At the r²SCAN level, PtRh2Ni (P4/mmm) shows a magnetisation of 0.49 T and a spin polarisation at Fermi level of -37 %.

At the r2SCAN+U+rVV10 shifted to the HSE06 gap level, CrAgBr4 (P2/m) shows a refractive index at long wavelengths of 2.22, an electronic permittivity of 4.92, a refractive index at 589 nm of 2.50, a birefringence at long wavelengths of 0.082, a birefringence at 589 nm of 0.356 and an onset of direct absorption at 1 per μm of 1.96 eV.

At the r2SCAN+U level, FeMgSi2O6 (C2/c) shows a distance to the next valence band of its spin of 0.02 eV.

At the r2SCAN+U level, NaV2Cl6 (C2/m) shows an interband ε2 (3 eV) of 0.42 and an interband ε2 (5 eV) of 0.70.

At the r²SCAN level, Ir3CoLa2Ge4 (P-4m2) shows a plasma frequency of 2.76 eV, a rms Fermi velocity of 3.22 ×10⁵ m/s, a resistivity times mean free path of 23.6 ×10⁻¹⁶ Ω m², a lowest plasma frequency of 1.48 eV, a highest plasma frequency of 3.21 eV and a resistivity times mean free path along best axis of 18.3 ×10⁻¹⁶ Ω m².

At the r²SCAN level, SnGa5Zn2 (Immm) shows a mean Bader charge (Zn) of -0.09 e, a mean Bader charge (Ga) of 0.00 e and a mean Bader charge (Sn) of 0.18 e.

At the r²SCAN level, Ag4Zn (C2/m) shows a formation energy of -0.01 eV/atom.

According to r²SCAN, La2Ni4Ge3Sb (P-4m2) has a states at the Fermi level of 0.59 per eV per atom.

At the r²SCAN level, PtCo2Nb2 (P4/mbm) shows a quadrupole coupling size (Co) of 79.1 MHz and a highest NQR line (Co) of 16.9 MHz.

At the r²SCAN level, IrCuS2 (P21/m) shows an energy above hull of 51 meV/atom, a cohesive energy of 4.61 eV/atom, a density of 7.26 g/cm³ and a formation energy with spin-orbit coupling of -0.383 eV/atom.

At the HSE06 level, Sc2Cu3CsS5 (Cmcm) shows a calculated band gap of 2.14 eV.

According to HSE06, SrErIO6 (P-31c) (remark: 4f levels left out) has a calculated band gap of 4.54 eV.

According to r²SCAN, Zn5SeS4 (P3m1) has an elastic constant (C11) of 123 GPa, an elastic constant (C12) of 56.2 GPa, an elastic constant (C13) of 42.9 GPa, an elastic constant (C33) of 146 GPa, an elastic constant (C44) of 28.3 GPa and an elastic constant (C14) of -0.3 GPa.

At the r²SCAN level, Ru2GaB2 (I4/mmm) shows a states at the Fermi level per eV per atom of its element (Ru 4d) of 0.74, a states at the Fermi level per eV per atom of its element (Ga 4s) of 0.011, a states at the Fermi level per eV per atom of its element (Ga 4p) of 0.10 and a states at the Fermi level per eV per atom of its element (B 2p) of 0.11.

According to r²SCAN, InPtPdGd (P63mc) has a nearest neighbours (Pt–In) of 2.75 Å, a nearest neighbours (Pd–In) of 2.76 Å and a nearest neighbours (Gd–Pt) of 3.02 Å.

According to r²SCAN, CoMoW (Fddd) has a mean Bader charge (W) of 0.34 e, a mean Bader charge (Mo) of 0.46 e and a mean Bader charge (Co) of -0.80 e.

According to r2SCAN+rVV10, Ba3Si (Pnma) has a formation energy of -0.28 eV/atom.

According to r²SCAN, CrRbCs2H6 (Fm-3m) has a mean Bader charge (Cs) of 0.79 e, a mean Bader charge (Rb) of 0.79 e, a mean Bader charge (Cr) of 1.28 e and a mean Bader charge (H) of -0.61 e.

According to r²SCAN, NbPd5Ag2 (I4/mmm) has an elastic constant (C11) of 231 GPa, an elastic constant (C12) of 135 GPa, an elastic constant (C13) of 133 GPa, an elastic constant (C33) of 207 GPa, an elastic constant (C44) of 66.2 GPa and an elastic constant (C66) of 90.1 GPa.

At the r²SCAN level, LaRhPtAs2 (P4/nmm) shows a log moment slope with log volume of 1.76 and a hydrostatic bulk modulus of 138 GPa.

At the r²SCAN level, Sn14Ni3La6 (Pmm2) shows an electrons per atom (filled shells, La 5d) of 2.3, a band centre from the Fermi level (filled shells, La 5d) of -2.38 eV, an electrons per atom (filled shells, La 4f) of 0.2, a band centre from the Fermi level (filled shells, La 4f) of -1.41 eV, an electrons per atom (filled shells, Ni 3d) of 8.9 and a band centre from the Fermi level (filled shells, Ni 3d) of -2.09 eV.

At the HSE06 level, C3H5NS2 (P-1) shows a calculated band gap of 3.83 eV.

According to r²SCAN, In2PdGd (Cmcm) has a site moments (Gd) of 7.15 μB and a site moments (Pd) of -0.03 μB.

According to r2SCAN+U, CrScSr3O6 (R-3c) has a Neel temperature of 9.2 K, a mean field temperature of 25 K, a Curie Weiss temperature of -30 K, a magnon bandwidth of 4.5 meV, a fastest magnon speed of 3.6 km/s and a slowest magnon speed of 0.75 km/s.